Simulation summary

NiAu [R-3m] (on the lattice of PdAu) was studied in PBEsol, where its N(E) within ~0.2 eV of EF equals 1.482 states/eV per atom, its mean Fermi velocity ⟨vF⟩ equals 2.666 10⁵ m/s, its degree of spin polarisation around EF equals -72.57 % and its largest atomic spin magnetic moment equals 0.595 μ_B. hexabromodisilane (SiBr3) [#148] (on the lattice of SiI3) was studied in vdW-DF2, where its mh* (harmonic average over directions) equals 2.836 m₀, its modulus of rigidity (Hill average) equals 1.38 GPa, its VRH Young's modulus equals 2.52 GPa, its elastic constant C11 equals 2.01 GPa and its elastic constant C12 equals -0.94 GPa. Co2 Fe4 Mn1 Ni1 [#139] was studied in PBEsol, where its average volume per atom equals 11.0 Å³/atom. Within r2SCAN+D3(BJ), Ga2 In2 S1 Se3 [#6] is found to have a ΔEf of -0.68 eV per atom. Within r2SCAN+D3(BJ), C6H6N2O2Te [#2] (-2% biaxial strain in the (001) plane) is found to have a lattice parameter along the a axis of 4.796 Å, a b-axis lattice constant of 6.050 Å, a lattice parameter c of 13.27 Å, a ρ_calc of 2.326 g cm⁻³, an average nearest-neighbor distance of 1.184 Å and a shortest bond length from O to its first coordination sphere of 0.991 Å. Bi2 Fe1 O6 Sc1 [#123] was studied in PBEsol+SOC (remark: doubtful), where its N(E) within ~0.2 eV of EF equals 0.524 states/eV per atom and its largest atomic spin magnetic moment equals 1.886 μ_B. Co1 Cu3 Nb4 Ti4 W4 [#215] was studied in HISS, where its net spin moment equals 0.11 μ_B/atom. Within PBEsol, Mo2 Nb3 Ti2 [#166] is found to have a N(E) within ~0.2 eV of EF of 1.154 states/eV per atom.